Computed values

Within r²SCAN+D3(BJ), HfTiTe4 in P2/m (at 6 GPa) is found to have a volume per atom of 25.2 Å3/atom.
tetragonal C1 Ge4 Sn1 in No. 119 was studied in PET-OMat-S (machine-learned potential) (remark: doubtful: the cell is unstable against strain in DFT), where its single-crystal elastic constant C44 equals 38.22 GPa, its Poisson's ratio (Hill) equals 0.295, its HV (empirical estimate) equals 4.789 GPa, its aggregate compressional wave velocity VP equals 4.458 km/s, its aggregate shear-wave velocity VS equals 2.404 km/s and its Debye temperature from elastic constants equals 288.5 K.
Within LDA, tetragonal Cd1 In5 in No. 123 is found to have a mean density of states in a window of roughly ±0.2 eV centred on EF of 0.438 states/eV per atom.
Within LDA, rhombohedral Ca2 Rh3 Sb1 in No. 166 (at the lattice parameters of Ca2Rh3As) is found to have a mean density of states in a window of roughly ±0.2 eV centred on EF of 0.534 states/eV per atom.
Within M08-SO, tetragonal Al5 Ga1 P6 in No. 115 (external pressure of 1 GPa) is found to have a calculated band gap Eg of 4.04 eV.
hexagonal ScSe (scandium monoselenide) in No. 187 was studied in PBEsol, where its intrinsic resistivity at 300 K equals 50.8 μΩ-cm.
tetragonal Al1 Ga2 N4 Y1 in No. 82 was studied in PBEsol, where its volume per atom equals 12.5 Å3/atom.
Within OFR2, monoclinic Ca1 Ga2 N3 P1 Si1 in No. 8 is found to have an electron band mass of 0.23 mₑ.
tetragonal Ag1 O4 Pb1 Sc1 in No. 82 was studied in HSE06, where its calculated band gap Eg equals 2.25 eV.
triclinic Ge2 Li3 Na1 Se8 Zn2 in No. 1 was studied in PBEsol, where its bulk modulus B equals 35 GPa.
Within rMS-RPBEl, cubic Ir1 Mo1 Ti1 Zr1 in No. 216 is found to have an E_form of -0.54 eV atom⁻¹.
orthorhombic As1 B3 P1 Sb1 in No. 44 (external pressure of 3 GPa) was studied in PET-MAD-S 1.6 (machine-learned potential), where its isotropic average of the lattice thermal conductivity tensor at 300 K equals 201.7 W/mK and its average lattice thermal conductivity of the isotopically pure crystal at 300 K equals 241.6 W/mK.